DFT results

NaKPH (space group P3m1) | HISS | calculated band-gap energy: 2.15 eV
Mg₂SbPO₆ (space group Cmcm) | DD-r²SCANH | calculated band-gap energy: 5.91 eV
AuGaSe₂ (gold gallium selenide) (space group P4₂/m), (101)-oriented surface, d_slab = 13.2 Å | DFT (r2SCAN) | calculated band-gap energy: 2.27 eV
CoPt2Ni3 (space group P-3m1), (10-10) surface, 9.1 Å film | hybrid DFT (HSE06) | calculated band-gap energy: 0.00 eV
Pd-Au-Ag-Sn compound PdAuAgSn₂ (space group P3m1) | hybrid DFT (HSE06) | calculated band-gap energy: 0.00 eV
TiSnPtS₆ (titanium tin platinum sulfide) (space group R3) | HSEsol | calculated band-gap energy: 1.38 eV
Ag-Ga compound Ag₃Ga₂, (0001)-cut slab, about 11 Å thick, with tin in place of the outermost gallium | hybrid DFT (HSE06) | calculated band-gap energy: 0.00 eV
Ti-Nb-Sn compound Ti₂NbSn (space group Ama2) | hybrid DFT (HSE06) | calculated band-gap energy: 0.00 eV